Computed values

r2SCAN run on amorphous 1:2:1 indium-gallium-zinc oxide, H atom (neighbours Ga at 1.57 Å (which has 4 O); nearest O at 2.29 and 2.64 Å) at an O vacancy with one H 3.7 Å away (charge 0; as H on metal; the missing O was bonded to 1 In and 2 Ga; the metals nearest to the vacant site are In at 1.7 Å, Ga at 1.8 Å, In at 2.7 Å, Ga at 2.8 Å and Ga at 3.2 Å) (remark: a learned potential made the glass; it may ionize in a larger cell; this form is never the stable one in HSE06) finished: net s spin on the atom (in its PAW sphere) = 0.005 electrons
ωB97X-D3(BJ) run on gaseous Cu(cyclo[CH2CH2CHCHCH2CHCHCH])(hfac), hfac: hexafluoroacetylacetonate finished: dipole moment = 5.14 D
rev-vdW-DF2 run on transition state for diffusion of F into the Al-terminated γ-TiAl(110) surface, indices of the four-atom cell, the most weakly bound atom of an adsorbed layer of 10.2 F atoms/nm² (7 per cell), with the others left on the surface, between its most stable site up to 2.15 Å deep and that 2.15 to 5 Å deep (remark: a whole plane shifted sideways, so it may depend on the slab's size) finished: height of F above the clean surface's top atoms = -1.87 Å, distance from F to the nearest Al = 1.83 Å, distance from F to the nearest Ti = 2.00 Å, distance from F to the nearest other F of the layer = 3.58 Å, Bader charge of F = -0.99 e
HSE06 ΔSCF on r2SCAN geometries run on amorphous Ga-Zn oxide (Ga:Zn = 1:2), O atom (neighbours Ga at 1.83 Å (which has 4 O), Ga at 1.87 Å (4 O), Zn at 2.03 Å (4 O)), defect-free, quenched sample 6 (remark: not checked against measurements; a learned potential made the glass) finished: core-level O 1s binding-energy shift (relative to its element's mean in the defect-free film) = 0.61 eV
r2SCAN run on amorphous 3:1:1 indium-gallium-zinc oxide, O atom (bonded to 2 In and 2 Zn; 2.95 Å from the defect) at an O vacancy (charge +2; the missing O was bonded to 3 In and 1 Zn; nearest metals In at 2.2 Å, In at 2.4 Å, Zn at 2.7 Å, In at 2.7 Å and Zn at 2.9 Å) (remark: not checked against measurements; a learned potential made the glass; without the cell's charged background, about 0.2 eV higher per unit of positive charge; with the core hole its sign may differ) finished: initial-state O 1s binding-energy shift (relative to its element's mean in the defect-free film) = 0.06 eV, initial-state O 1s binding-energy shift (relative to the same atom without the defect) = 0.14 eV
rev-vdW-DF2//r2SCAN+rVV10 run on aniline adsorbed on α-cristobalite SiO2(101) with 4.9 Si-H per nm², coverage 0.61 per nm², intact (remark: not checked against measurements) finished: adsorption energy (negative if bound) = -0.42 eV
r2SCAN run on Si3N4 (trisilicon tetranitride) [P6_3/m], cleavage on the (11-21) plane, β-Si3N4-type structure, cut between atomic planes 0.52 Å apart, with Si outermost on both sides (remark: on a k-mesh that may miss the band edges) finished: calculated band gap (at a rigid opening of 1.05 Å) = 1.04 eV, calculated band gap (at a rigid opening of 1.4 Å) = 0.14 eV, calculated band gap (at a rigid opening of 1.9 Å) = 0.43 eV, calculated band gap (at a rigid opening of 2.6 Å) = 0.13 eV, calculated band gap (at a rigid opening of 3.6 Å) = 0.23 eV
harmonic transition-state theory on rev-vdW-DF2 run on AlCl3(ads) → AlCl2(ads) + Cl(ads) on Al3Ti(110) (Al termination, Ti precoverage 17.9 nm⁻²), 1.4 nm² cell (remark: this method missed its lab check on clean surfaces' barriers; the surface itself rearranges; the program warned about an electronic state; an adsorbed state may be short-lived; it may split as it lands; may be too fast, as any rise to the separated fragments isn't counted) finished: log10 of the forward rate constant in s⁻¹ (200 °C) = 11.9, log10 of the forward rate constant in s⁻¹ (300 °C) = 12.1, log10 of the forward rate constant in s⁻¹ (400 °C) = 12.2
r2SCAN run on In solute at the (10-13)[1-210] symmetrical tilt grain boundary in hcp Ru, one solute atom per 0.67 nm² (remark: not checked against measurements; the host has moments that may be an artifact) finished: free-surface segregation energy from a substitutional site in bulk Ru (negative if bound) (solute at its most stable site on either fracture surface) = -2.82 eV
HSE06 run on single oxygen vacancy near the interface between (100)-oriented orthorhombic HfO2 and the amorphous SiO2 beneath it, 2.1 Å into the amorphous SiO2 from interface 2, at a site bonded to 2 Si (remark: one site in one model; not converged with the cell's size; this method missed its lab check) finished: effective correlation energy U (charge +1) = -1.87 eV
ωB97X-D3(BJ) run on reactant complex (RC) for the ligand-exchange reaction Al(CH3)2Cl + SiH(CH3)3 → AlH(CH3)2 + SiCl(CH3)3 in the gas phase, singlet finished: entropy at 298 K and 1 bar relative to the separated reactants = -153.4 J/(mol K), Al-Si distance (additional bond between the two reactants) = 3.18 Å, Al-Si Mayer bond order (additional bond between the two reactants) = 0.12, total Hirshfeld charge on the first reactant's atoms = -0.17 e
r2SCAN with HSE06 band edges run on magnesium aluminium oxide spinel, cerium on the aluminum site (CeAl) (remark: a charge may not be stable; not checked against measurements) finished: lowest stable charge = -1 e